When cubic SnSb (tin antimonide) (F-43m, no. 216) is calculated with r²SCAN+rVV10, the ΔEf is 0.3 eV per atom. We ran DFT (r2SCAN) on triclinic La2Cd3Sn3O12 (P1, no. 1) (remark: or more) and found that its highest hole effective mass in any crystal direction is 50 m_e. When monoclinic CsGe2Br5 (Cm, no. 8) is calculated with the Wannier-Mott model (on r²SCAN's masses and permittivity), the exciton Bohr radius (Wannier-Mott model) is 16.4 Å and the Wannier–Mott exciton Rydberg energy Ry* is 0.082 eV. We ran optB86b-vdW on tetragonal KTlCl4 (I41/a, no. 88) and found that its ΔEf is -1.3 eV per atom. When RbSbP2S6 (P21) is calculated with hybrid DFT (HSE06), the computed minimum direct band gap is 3.12 eV and the bandgap calculated with spin–orbit coupling (SOC) is 3.07 eV. We ran DFT-PBEsol on trigonal Y3Pd2Pt4In3 (P-3m1, no. 164) (wavelength: 633, thickness: 10) and found that its b* value is 28, its CIE 1976 a,b chroma is 32, its fraction of incident solar radiation absorbed by a flat surface is 31 %, its visible light transmittance of a film 10 nm thick is 59 %, its photon-energy span of the hyperbolic band is 0.00 eV and its absolute reflectance anisotropy between polarizations at 633 nm is 2 points. When rhombohedral Li2BeF4 (lithium tetrafluoroberyllate) (R-3, no. 148) is calculated with r²SCAN+rVV10, the magnetization M is 0.0 μ_B/atom. We ran r²SCAN+rVV10, averaged at 300 K on monoclinic In2Te3Se2 (C2/m, no. 12) and found that its average hole effective mass is 0.42 m_e. We ran DFT (r2SCAN) on MAX-phase Mo2GaC and found that its cell volume per atom is 13 A^3/atom. In experiments on TiO2 (P42/mnm), the smallest direct gap is 3.2 eV (rutile). We ran DFT (r2SCAN) on rutile titania and found that its computed minimum direct band gap is 2.21 eV. When orthorhombic KNi2CoO6 (Cmcm, no. 63) is calculated with r²SCAN+U, the crystallographic density Dx is 4.03 g/cm³ and the ΔE vs. competing phases is -39 meV atom⁻¹. When orthorhombic WMoB2 (Amm2, no. 38) is calculated with DFT (r2SCAN), the crystallographic density Dx is 12.13 g/cm³, the ΔE vs. competing phases is 13 meV atom⁻¹, the cohesive energy (E_coh) is 6.94 eV per atom and the electronic density of states at the Fermi level N(EF) is 0.40 per eV per atom. When tetragonal Mo4TcSiB2 (I4/mcm, no. 140) is calculated with DFT (r2SCAN), the photon-energy span of the hyperbolic band is 0.00 eV, the CIE 1976 a,b chroma is 9, the CIE L* is 80, the a* value is 4, the b* value is 8 and the plasma energy (minimum over polarisation directions) is 4.36 eV. We ran PBEsol, fully quasi-harmonic on DyPaN2 (R-3m) and found that its fully quasi-harmonic average linear thermal expansivity at 300 K using the PBEsol functional is 6.5 ppm/K. We ran r²SCAN+rVV10, from the Fermi surface on YZn10Al2 (Immm) and found that its directionally averaged Drude plasma energy is 5.25 eV. When Cr2O3 (Ia-3) is calculated with hybrid DFT (HSE06), the magnetization M is 0.1 μ_B/atom.